Calculated properties

the reaction RuCp2* → Ru(cyclo[CCHCHCHCH])(Cp)* + H* on Ru(0001) precovered with 7.5 H per nm², 1.59 nm² cell | harmonic transition-state theory on optB88-vdW//rev-vdW-DF2 (remark: the same calculation in rev-vdW-DF2 missed its lab check on clean surfaces' barriers; may be too fast, as any rise to the separated fragments isn't counted) | log10(k_f/s⁻¹) at 200 °C: 11.3 | log10(k_f/s⁻¹) at 300 °C: 11.5 | log10(k_f/s⁻¹) at 400 °C: 11.7
the reaction CC(O)CHCO* → CHC(C)O* + CO* on Mo(111) | harmonic transition-state theory on rev-vdW-DF2 (remark: this method missed its lab check on barriers) | log10(k_f/s⁻¹) at 200 °C: 5.5 | log10(k_f/s⁻¹) at 300 °C: 6.8 | log10(k_f/s⁻¹) at 400 °C: 7.8 | common logarithm of the rate constant of the back reaction in s⁻¹ per site, at 300 °C and unit coverages: 4.6
dissociation of adsorbed SiH₂ into adsorbed SiH and H on Rh(111) | harmonic transition-state theory on optB88-vdW//rev-vdW-DF2 (remark: the same calculation in rev-vdW-DF2 missed its lab check on barriers; a bond is so stretched that an adsorbate may be little more than its pieces; further bonds break past the saddle) | log10(k_f/s⁻¹) at 200 °C: 12.9 | log10(k_f/s⁻¹) at 300 °C: 12.9 | log10(k_f/s⁻¹) at 400 °C: 12.9
the reaction Co(Me-amd)* → Co* + Me-amd* on Co/Si-terminated CoSi(100), Me-amd: N,N'-dimethylacetamidinate | harmonic transition-state theory on r2SCAN+rVV10//rev-vdW-DF2 (remark: the same calculation in rev-vdW-DF2 missed its lab check on barriers; the energy of spin polarization is rev-vdW-DF2's; the slab's lower magnetic state isn't used) | log10(k_f/s⁻¹) at 200 °C: 5.2 | log10(k_f/s⁻¹) at 300 °C: 6.5 | log10(k_f/s⁻¹) at 400 °C: 7.5 | common logarithm of the rate constant of the back reaction in s⁻¹ per site, at 300 °C and unit coverages: 9.9
*RuCl(CO) decomposition to *RuCl + *CO over the Al-terminated (100) facet of RuAl already covered by 5.6 I adatoms per nm², A = 1.07 nm² | harmonic transition-state theory on r2SCAN+rVV10//rev-vdW-DF2 (remark: the same calculation in rev-vdW-DF2 missed its lab check on clean surfaces' barriers; the barrier may be too high, as the path starts above the reactants' lowest state; the saddle has no imaginary mode on a rigid slab; the surface itself rearranges) | log10(k_f/s⁻¹) at 200 °C: -6.7 | log10(k_f/s⁻¹) at 300 °C: -3.2 | log10(k_f/s⁻¹) at 400 °C: -0.8
WOF₄(a) + AlH₂(a) → WOF₃(a) + AlH₂F(a) on a W(110) surface | harmonic transition-state theory on RPBE//rev-vdW-DF2 | 200 °C forward rate constant per site at unit coverages, log10(k/s⁻¹): 8.0 | 300 °C forward rate constant per site at unit coverages, log10(k/s⁻¹): 8.7 | 400 °C forward rate constant per site at unit coverages, log10(k/s⁻¹): 9.2 | common logarithm of the rate constant of the back reaction in s⁻¹ per site, at 300 °C and unit coverages: -8.3
dissociation of cyclo[CH(SiI₃)CHCHCHCH]* into cyclo[CH(SiI₂)CHCHCHCH]* and I* on the Si-terminated (112) surface of tetragonal MoSi₂ | harmonic transition-state theory on r2SCAN+rVV10//rev-vdW-DF2 (remark: the same calculation in rev-vdW-DF2 missed its lab check on barriers; the barrier may be too low, as DFT didn't follow the whole path) | log10(k_f/s⁻¹) at 200 °C: 6.4 | log10(k_f/s⁻¹) at 300 °C: 7.5 | log10(k_f/s⁻¹) at 400 °C: 8.3 | base-10 logarithm of the reactive sticking coefficient at 300 °C: 0.0
reaction of adsorbed cyclo[CCH₂CH₂CHCCHCH₂CH] with adsorbed O to adsorbed cyclo[CCCH₂CH₂CCHCH₂CH] and OH on Ir(111) | harmonic transition-state theory on optB88-vdW//rev-vdW-DF2 (remark: the same calculation in rev-vdW-DF2 missed its lab check on barriers) | 200 °C forward rate constant per site at unit coverages, log10(k/s⁻¹): -0.4 | 300 °C forward rate constant per site at unit coverages, log10(k/s⁻¹): 2.0 | 400 °C forward rate constant per site at unit coverages, log10(k/s⁻¹): 3.7 | common logarithm of the rate constant of the back reaction in s⁻¹ per site, at 300 °C and unit coverages: 1.9
reaction Mo(NH2)(Cp)* → MoCp(NH)* + H* on Mo/N-terminated β-Mo2N(001) | harmonic transition-state theory on RPBE//rev-vdW-DF2 | log10(k_f/s⁻¹) at 200 °C: 4.3 | log10(k_f/s⁻¹) at 300 °C: 5.8 | log10(k_f/s⁻¹) at 400 °C: 6.9 | common logarithm of the rate constant of the back reaction in s⁻¹ per site, at 300 °C and unit coverages: 0.6